DFT results

Crystal; Symmetry; System; Method; Remark; Result
Li₂SnTeO₆; R3; -; PBE; -; E_f -1.57 eV/atom
Ga₂LuAlO₆; R3; -; MACE-MPA-0 (machine-learned potential); -; cell volume per atom 10.4 A^3/atom
Cu₃In₂AlO₆; C2/m; (010) in-plane biaxial strain of +4.5%, no out-of-plane cell relaxation; PBEsol; doubtful: the gap is so narrow that the bands may be inverted; mh* (harmonic average over directions) 1.456 m₀
pyrochlore Lu2Zr2O7; Fd-3m; -; MACE-MPA-0 (machine-learned potential); -; "shear modulus (VRH average) 87.08 GPa; VRH Young's modulus 222.4 GPa; C11 315.1 GPa; C12 91.65 GPa; C44 73.66 GPa; polycrystalline Poisson's ratio ν (Hill average) 0.277"
ScTeCl; -; 2D slab, at the lattice parameters of GaTeCl; PBE; -; ionization potential (IP) 7.18 eV
Nd₂Cr₂RuGe₅; Ibam; -; PBE; -; E_f -0.41 eV/atom
GeHf₂N₄; Pm; -; PBE; doubtful; mh* (harmonic average over directions) 2.149 m₀
TaSbCl; P3m1; at 8 GPa; vdW-DF-cx; -; "density of states within about 0.2 eV of the Fermi energy 0.423 states/eV per atom; ⟨vF⟩ 5.619 10⁵ m/s"
Mg₂CdPAs; P3m1; -1.2% equibiaxial strain in (0001); PBE; -; computed energy band gap 0.48 eV
dhcp aluminum; -; +3% equibiaxial strain in (0001); PBE; -; "density of states within about 0.2 eV of the Fermi energy 0.428 states/eV per atom; ⟨vF⟩ 12.68 10⁵ m/s; strain energy 12.70 meV per atom; avg. in-plane stress (+ = tension) 2.879 GPa"
AgCoSbF₆; P4₂nm; -; PBE+U; -; cell volume per atom 15.8 A^3/atom
bismuth monotelluride; Fm3̄m; -; LDA; -; density of states within about 0.2 eV of the Fermi energy 0.758 states/eV per atom